Computed values

According to r2SCAN meta-GGA, HgBeSe2 (I-42d) (at 300 K) has a cubic forces at classical thermal displacements percent of harmonic of 22, a four phonon percent of heat carrying phonons scattering of 26 and a tunnelling percent of conductivity of 8.
At the r2SCAN meta-GGA level, CaTiTeO6 (P-31c, trigonal) (T = 300 K) shows a cubic forces at classical thermal displacements percent of harmonic of 14, a four phonon percent of heat carrying phonons scattering of 4 and a tunnelling percent of conductivity of 5.
According to r2SCAN meta-GGA, Sr3MgSi2O8 (C2/c) (at 300 K) has a cubic forces at classical thermal displacements percent of harmonic of 14, a four phonon percent of heat carrying phonons scattering of 15 and a tunnelling percent of conductivity of 30.
According to r2SCAN meta-GGA, BaCuO2 (barium cuprate) (Cmcm, orthorhombic) (T = 300 K) has a cubic forces at classical thermal displacements percent of harmonic of 20, a four phonon percent of heat carrying phonons scattering of 6 and a tunnelling percent of conductivity of 3.
According to r2SCAN meta-GGA, half-Heusler VCoGe (T = 300 K) has a cubic forces at classical thermal displacements percent of harmonic of 13, a four phonon percent of heat carrying phonons scattering of 4 and a tunnelling percent of conductivity of 0.00.
According to r²SCAN+rVV10, CsGdTe4 (P4/nbm, tetragonal) (T = 300 K) has a cubic forces at classical thermal displacements percent of harmonic of 22, a four phonon percent of heat carrying phonons scattering of 7 and a tunnelling percent of conductivity of 8.
According to r2SCAN meta-GGA, Gd2Si2O7 (gadolinium pyrosilicate) (P-1, triclinic) (T = 600 K) has a cubic forces at classical thermal displacements percent of harmonic of 19, a four phonon percent of heat carrying phonons scattering of 20 and a tunnelling percent of conductivity of 52.
According to r2SCAN meta-GGA, YSnF7 (P21/c, monoclinic) (T = 300 K) has a cubic forces at classical thermal displacements percent of harmonic of 18, a four phonon percent of heat carrying phonons scattering of 13 and a tunnelling percent of conductivity of 24.
At the r2SCAN meta-GGA level, BiCu2O2(AsO4) (Pnma, orthorhombic) (T = 600 K) shows a cubic forces at classical thermal displacements percent of harmonic of 24, a four phonon percent of heat carrying phonons scattering of 25 and a tunnelling percent of conductivity of 33.
At the r2SCAN meta-GGA level, TeO3 (tellurium trioxide) (P6322, hexagonal) (T = 300 K) shows a cubic forces at classical thermal displacements percent of harmonic of 13, a four phonon percent of heat carrying phonons scattering of 2 and a tunnelling percent of conductivity of 0.00.
At the r²SCAN+rVV10 level, Ba4TiP4 (P-43n, cubic) (T = 600 K) shows a cubic forces at classical thermal displacements percent of harmonic of 26, a four phonon percent of heat carrying phonons scattering of 11 and a tunnelling percent of conductivity of 26.
According to r2SCAN meta-GGA, Ba2CaTeO6 (Fm-3m) (at 600 K) has a cubic forces at classical thermal displacements percent of harmonic of 20, a four phonon percent of heat carrying phonons scattering of 37 and a tunnelling percent of conductivity of 20.